Calculated properties

## Ge(111):H with one H on every top-layer Ge atom, plus 9.6 adsorbed H per nm², removal of one surface atom as GeH2(g), 1.25 nm² cell
r2SCAN+rVV10 results
remark: not checked against measurements; a rebuilt layer, which a real surface needn't reach; an upper bound
E_rem, lowest value among the sites found, any ligands sourced from the surface: 2.29 eV

## 4H-SiC(0001), with one H on each top Si atom, after adsorbing 6.1 HF per nm², removal of one surface atom as SiF4(g), 0.98 nm² cell
HSE06//r2SCAN+rVV10 results
remark: not checked against measurements; a rebuilt layer, which a real surface needn't reach; an upper bound; on the hexagonally stacked one of this polytype's two terraces
E_rem, lowest value among the sites found, any ligands sourced from the surface: 2.49 eV

## rearranged form of bare C54-TiSi₂(001), after adsorbing 7.7 O per nm², removal of one surface atom as Ti(g), 1.57 nm² cell
r2SCAN+rVV10 results
remark: not checked against measurements; a rebuilt layer, which a real surface needn't reach; an upper bound
E_rem, lowest value among the sites found, any ligands sourced from the surface: 6.98 eV

## initially bare anatase TiO2(001), after replacing 3.1 O per nm² by 2 Cl each, removal of one surface atom as TiCl4(g), 1.28 nm² cell
rev-vdW-DF2//r2SCAN+rVV10 results
remark: not checked against measurements; a rebuilt layer, which a real surface needn't reach; an upper bound; the starting surface has a lower form
E_rem, lowest value among the sites found, any ligands sourced from the surface: 2.82 eV